DFT results

| formula | symmetry | functional | result | experiment |
|---|---|---|---|---|
| ordered Hf0.5Zr0.5S0.5Se1.5 | #6 | PBE+D3(BJ) | isotropic shear modulus μ (Hill approximation) 26.74 GPa; E_VRH 64.62 GPa | - |
| MgGeO3 | Cm | MACE-MPA-0 (machine-learned potential) | isotropic shear modulus μ (Hill approximation) 51.62 GPa; E_VRH 133.7 GPa; Poisson's ratio (Voigt–Reuss–Hill average) 0.295; speed of sound (longitudinal, polycrystalline) 6.438 km s⁻¹; speed of sound (shear waves, polycrystal) 3.474 km s⁻¹; Debye temperature from elastic constants 515.2 K | MgGeO3 (ilmenite structure, R-3): longitudinal speed of sound = 7.97 km/s (polycrystal), transverse speed of sound = 4.21 km/s (polycrystal) |